First-principles data

Q: What does DFT (PBE) give for the (100) surface plane of GaB2As3 in Imm2 (d_slab = 3.6 Å)?
A: The electron affinity is 3.9 eV.